Computed values

crystal  symmetry  functional  result
Cs$_2$BaNpO$_5$  No. 71  r²SCAN  d$_{NN}$(Np–O) 2.02 Å; d$_{NN}$(Ba–O) 3.02 Å; d$_{NN}$(Cs–O) 3.04 Å
Cs$_4$RhO$_4$  No. 87  r2SCAN+rVV10  d$_{NN}$(Rh–O) 1.92 Å; d$_{NN}$(Cs–O) 2.83 Å
Ca$_3$Rh$_4$Sb$_4$  No. 71  r²SCAN  d$_{NN}$(Rh–Sb) 2.66 Å; d$_{NN}$(Ca–Sb) 3.10 Å
TmNi10Si2  P4/nmm, no. 129  r²SCAN  d$_{NN}$(Ni–Si) 2.29 Å; first-neighbor distance r(Ni–Ni) 2.38 Å; d$_{NN}$(Tm–Ni) 2.84 Å